α-cristobalite SiO₂(101) with 4.9 Q³ silanols/nm², surface O atom (bonded to Si, and to Zr of the adsorbate; 0.1 Å above the adsorbate-free surface's top heavy atom) beside reacted Zr(NEt2)4 (turned into C16H42N4Zr (with H2 from the slab, on O)), coverage = 0.61/nm2; r2SCAN on r2SCAN+rVV10 geometries (remark: other products may be lower); Bader effective charge of oxygen in the ground state -1.49 e; atoms-in-molecules (AIM) charge on O with the core vacancy present and its charge counted -0.86 e
reaction Ti(N(CH3)2)4* → Ti(N(CH3)2)3* + N(CH3)2* on Si-terminated C54-TiSi2(111) precovered with 8.8 Si per nm², slab cell with a surface area of 1.82 nm²; optB88-vdW//rev-vdW-DF2 (remark: the same calculation in rev-vdW-DF2 missed its lab check on clean surfaces' barriers; the barrier may be far too high, as the path may not begin at the reactant's lowest pose; the search may have missed a lower arrangement of the layer; the clean surface was searched harder than the layer; DFT didn't follow the whole path; it binds differently on the clean surface; the clean surface's cell may differ in width); transition-state energy relative to that on the clean surface, both referenced to the gas phase 0.64 eV
V_O + 1H defect complex in low-density a-InGaZnO₄, ρ = 5.53 g cm⁻³, charge state -1, H bonded to Ga (1.72 Å) and Zn (1.79 Å), closest O 2.72 Å away from H; DFT-r2SCAN (remark: a learned potential made the glass; this method's wavenumbers just missed their lab check); highest hydrogen mode frequency, harmonic 1488 cm-1; QB(H) -0.49 e
Pt(111) (clean surface), reaction C5H14NSi* + H2O → SiMe3(NMe2) + OH* at a full inhibitor layer of (dimethylamino)trimethylsilane (bound by SiMe3(NMe2) → SiC5H14N* + ½ H2; 1.8 per nm²), in-plane cell area 1.67 nm²; optB88-vdW//r2SCAN+rVV10 (remark: r2SCAN+rVV10 missed its lab check on layers' densities and losses); energy barrier with respect to the adsorbed state 1.54 eV; saddle-point energy relative to the isolated reactants 1.18 eV; energy change of reaction from isolated reactants to adsorbed products 0.44 eV; net reaction energy with reactants and products at infinite separation 1.56 eV; gaseous product desorption energy 1.12 eV
AlBr adsorbed on Mo(321); r2SCAN+rVV10//rev-vdW-DF2 (remark: the same calculation in rev-vdW-DF2 missed its lab check; some starts fell apart, so it may be short-lived); adsorption energy E_ads (negative = bound) -4.39 eV; formation energy with Al(s), HBr(g) and H₂(g) as reference states -3.64 eV
rutile titania, Ti-site vacancy (VTi), charge -3, spin 1/2, about C1 symmetry, nucleus: Ti with 6 O at 1.75 to 2.14 Å, 1.98 Å from the atom with the most spin; DFT-HSE06 (remark: this charge is never the stable one; the sign means little, as η is near 1); e²qQ/h of ⁴⁷Ti 20.3 MHz; asymmetry parameter η 0.93
Cu on Ni's site in amorphous Ni55W45, mean over sites; PBEsol on r2SCAN geometries (remark: not checked against measurements; a learned potential made the glass; only 1 site gave a value; sites were chosen for an easy hop of the host's atom); binding energy of the solute–V_Ni pair at neighbouring sites (positive = bound) -0.15 eV; migration barrier into a neighboring Ni vacancy 1.85 eV
the gas-phase dissociative ionization e⁻ + SiF3(OCH2CF3) → SiF2(OCH2CF3) + F⁺ + 2 e⁻; ωB97M-V//ωB97X-D3(BJ) (remark: not checked against measurements); thermochemical threshold Eth(0 K) 24.45 eV
SO2 adsorbed on bare Si(100), with buckled dimers (p(2×2)), coverage 0.85 per nm², intact; r2SCAN+rVV10; E_def,surf 0.37 eV; E(adsorbate in adsorbed geometry) − E(relaxed free adsorbate) 2.22 eV; interaction energy of the deformed adsorbate and surface -5.44 eV; nonlocal dispersion component of E_ads -0.18 eV; change in zero-point vibrational energy on adsorption 0.03 eV; highest normal-mode wavenumber of the adsorbate in the harmonic approximation 768 cm-1
wurtzite ZnO with 66.7% Mg on the cation sublattice, stress-free, single Mg₃₂Zn₁₆O₄₈ special quasirandom structure, collective polarization reversal through the hexagonal-BN-like intermediate; DFT-PBEsol (remark: the same calculation in r2SCAN+rVV10 missed its lab check; real films switch at far lower fields); forward intrinsic coercive field (maximum-slope estimate from the switching path) 8.6 MV/cm; Ec (intrinsic, max. path slope, backward) 8.9 MV/cm
interstitial C at the asymmetric 52.2° grain boundary (3 -4 0)/(2 -11 10) (Σ75) in fcc Ir, site ranked 3 of 160 from the most stable by a learned potential, 0.9 solute atoms per nm²; RPBE (remark: not checked against measurements); segregation energy relative to the most stable bulk Ir site (negative = bound) -1.51 eV
amorphous Ga-Zn-O with Ga:Zn = 1:5, Zn atom (bonded to 4 O; 1.98 Å from the defect) at an O vacancy (charge +2; the missing O was bonded to 1 Ga and 2 Zn; nearest metals Zn at 2.0 Å, Ga at 2.0 Å, Zn at 2.5 Å, Zn at 3.2 Å and Ga at 3.2 Å); DFT-r2SCAN (remark: not checked against measurements; a learned potential made the glass; without the cell's charged background, about 0.2 eV higher per unit of positive charge; with the core hole its sign may differ); Zn 1s binding energy shift without final-state effects, relative to the Zn average in the defect-free film 0.03 eV; Zn 1s binding energy shift in the initial-state approximation, relative to the same atom without the defect 0.45 eV
rutile TiO2 with 2 Al for Ti and 1 O vacancy in 16 formula units, one quasi-random cell, stress-free, space group Cm, the ideal rutile cell's axes a ≤ b; DFT (LDA) (remark: not checked against measurements; the cell is polar, so this may be a frozen ferroelectric's response; undoped rutile TiO2 comes out much too soft; includes local shifts around the defects); polarization P from ionic displacements and formal charges 2.3 μC cm⁻²
a free-standing (001) film of 8 cation layers cut from polar orthorhombic (Pca21) HfO2, polar axis c, with 2 × (O replaced by 2 F) on each face per 26 Å² cell, faces named by its polarization as cut; r2SCAN+rVV10 (remark: not checked against measurements; the film left that phase as it relaxed, and what it became depends on the search); mean M–(μ_2-F) bond distance on the face with positive bound charge 2.10 Å; mean Bader charge qB of μ_2-F at the surface on the positive side of the polarization -0.74 e; mean M–(μ_3-O) bond distance on the face with positive bound charge 2.06 Å; mean Bader charge qB of μ_3-O at the surface on the positive side of the polarization -1.28 e
Hf(MeCp)2Me(OMe) adsorbed on bare Cu2O(111), coverage 0.81 per nm², intact; r2SCAN+rVV10 (remark: at best metastable, as a reacted form is lower in r2SCAN+rVV10); shortest Hf(adsorbate)-O(surface) bond length 2.18 Å; shortest C(adsorbate)-Cu(surface) bond length 2.16 Å; shortest O(adsorbate)-Cu(surface) bond length 1.91 Å; shortest H(adsorbate)-Cu(surface) bond length 1.87 Å; largest Δd(Hf-O) on adsorption 0.338 Å; largest Δd(Hf-C) on adsorption 0.149 Å
ruthenium metal (Ru) in #194, vacancy-assisted Na migration, substitutional on the Ru site, paired with V_Ru; PBEsol on r2SCAN geometries (remark: the same calculation in r2SCAN missed its lab check on differences between solutes); activation energy of diffusion with equilibrium vacancies 4.84 eV; Q at fixed vacancy concentration 1.80 eV
+2 charged peroxide defect (self-trapped holes) in amorphous indium gallium zinc oxide (In:Ga:Zn = 3:2:1), within a few Å of an O site at EV, initially d(O–Zn) = 1.90 Å and d(O–In) = 2.08, 2.10 Å; HISS (remark: a learned potential made the glass; not checked against measurements, and a related check on crystals missed; a single hole may be bound too weakly; one site in one model); effective U of the defect -0.41 eV
wurtzite ZnO with 16.7% Mg on the cation sublattice, (0001) epitaxial film, biaxial strain of -3%, alloy modelled by one Zn₄₀Mg₈O₄₈ SQS, spatially uniform P reversal passing through hexagonal BN-like layers; r2SCAN+rVV10 (remark: this method missed its lab check; real films switch at far lower fields); forward intrinsic coercive field (maximum-slope estimate from the switching path) 51.5 MV/cm; Ec (intrinsic, max. path slope, backward) 49.0 MV/cm
single F_Al defect in the first atomic layer of CoAl(110) (Al/Co termination), structural relaxation displaces fluorine from the site; BEEF-vdW on rescaled rev-vdW-DF2 geometries (remark: the same calculation in rev-vdW-DF2 missed its lab check on pure metals); substitutional formation energy E_f (μ_F from gaseous HF minus 1/2 H₂, μ_Al from bulk solid Al) 1.75 eV; segregation energy relative to the equivalent site 4.1 Å below the surface (negative if this site is favored) -3.61 eV
amorphous In-Ga-Zn oxide (In:Ga:Zn = 4:1:1), Ga atom (bonded to 4 O at 1.87 to 1.98 Å), defect-free, quenched sample 1; r2SCAN with semicore states (remark: such values missed their lab check; a learned potential made the glass); C_Q (e²qQ/h) of ⁷¹Ga -30.0 MHz
bare α-Al2O3(0001), N atom (bonded to 2 C and W, and to Al of the surface; one of 2 alike) of intact adsorbed W(NtBu)2(NMe2)2, coverage 0.73 per nm²; HSE06 ΔSCF on r2SCAN+rVV10 geometries (remark: not checked against measurements); core-level N 1s binding-energy shift (relative to N bonded to 2 C and W in gaseous W(NtBu)2(NMe2)2) 0.78 eV
F occupying the oxygen site in amorphous 2:1:1 In-Ga-Zn oxide, O site with Ga–O = 1.84 Å, Zn–O = 1.86 Å and In–O = 2.14 Å before defect formation; DFT-r2SCAN (remark: a learned potential made the glass; not checked against measurements; one site in one model; includes a lasting rearrangement of the glass; in a larger cell the conduction band may take its electrons); charge-state transition level (+/−) under the CBM -1.06 eV
monoclinic (P21/c) Hf0.5Zr0.5O2 with N on 1.56% of the anion sites and F on 1.56% of the anion sites, 0 GPa, Hf₁₆Zr₁₆O₆₂NF quasirandom supercell, single configuration; DFT-PBEsol; tr(ε^S)/3 (static, relative) 19.2; smallest principal value of εr^S (static) 16.0; middle principal static relative permittivity at fixed strain 20.0; largest principal static dielectric constant at fixed strain 21.7
noncentrosymmetric orthorhombic Pca2₁ polymorph of ZrO₂, (111)-oriented film under +3% epitaxial (biaxial) strain, coherent polarization switching through the tetragonal phase; HSE06 on r2SCAN+rVV10 geometries (remark: the tetragonal structure is no minimum here, so the path may pass by others); calculated energy band gap (at the transition state) 5.66 eV
isolated system of one neutral cobalt atom and one neutral indium atom, ΔE = E_pair − ΣE_atom, lowest electronic state identified; scalar-relativistic r2SCAN (remark: not checked against measurements; r2SCAN's free Co atom has a configuration that isn't the lowest in CCSD(T)); pair potential V(r) at r = 1.6 Å 9.557 eV; pair potential V(r) at r = 1.8 Å 2.809 eV; pair potential V(r) at r = 2 Å -0.111 eV; pair potential V(r) at r = 2.2 Å -1.491 eV
Li₂AgGe in #166, r2SCAN lattice parameters and atomic positions; r2SCAN+SOC + Boltzmann transport with a constant relaxation time (remark: the same calculation in r2SCAN missed its lab check on Hall coefficients for a constant mean free path; so anisotropic that a polycrystal's value can lie far from the mean); low-field ordinary Hall constant at 295 K for a field applied along the a direction (positive if hole-like) 0.533 ×10⁻¹⁰ m³/C; low-field ordinary Hall coefficient RH at 295 K for B ∥ c 4.33 ×10⁻¹⁰ m³/C; directionally averaged low-field Hall coefficient R0 at T = 295 K 1.80 ×10⁻¹⁰ m³/C
Si₀.₅Ge₀.₅(100)(2×1) at 1 ML H coverage (one H on each dimer atom), reaction Ge-H* + SiH2Cl2 → Ge-SiH2Cl* + HCl, in-plane cell area 1.22 nm²; rev-vdW-DF2//r2SCAN+rVV10 (remark: r2SCAN+rVV10 missed its lab check on barriers; one random arrangement of the alloy); energy barrier with respect to the adsorbed state 1.56 eV; saddle-point energy relative to the isolated reactants 1.27 eV
amorphous In-Ga-Zn oxide (In:Ga:Zn = 5:1:3), O atom (bonded to 2 In and 1 Ga; 3.47 Å from the defect) at an O vacancy (charge +2; the missing O was bonded to 2 In and 2 Zn; nearest metals In at 2.4 Å, Zn at 2.5 Å, Zn at 2.5 Å, In at 2.7 Å and Zn at 3.0 Å); DFT-r2SCAN (remark: such values missed their lab check; a learned potential made the glass); ¹⁷O quadrupolar coupling constant C_Q 5.52 MHz; electric field gradient asymmetry parameter 0.45
gas-phase ion-pair formation e⁻ + SiMe2(NHMe) → SiMe(NHMe)⁺ + CH3⁻ + e⁻; ωB97M-V//ωB97X-D3(BJ) (remark: not checked against measurements); thermochemical threshold Eth(0 K) 9.63 eV
barium metal (Ba) in #225, r2SCAN lattice parameters and atomic positions; DFT-r2SCAN (remark: the lattice has imaginary phonons at 295 K in one or more functionals); ρ₀λ product (constant mean free path approximation) 38.0 ×10⁻¹⁶ Ω m²
gas-phase dissociation GeMe3(StBu) → GeMe3 + StBu; r2SCAN-D4//ωB97X-D3(BJ) (remark: not checked against measurements); bond dissociation energy (BDE) at 0 K 3.24 eV
gas-phase reaction e + SiCl(OH)₃ → OH⁺ + SiCl(OH)₂ + 2e; B2GP-PLYP-D3(BJ)//ωB97X-D3(BJ) (remark: not checked against measurements); thermochemical threshold Eth(0 K) 18.64 eV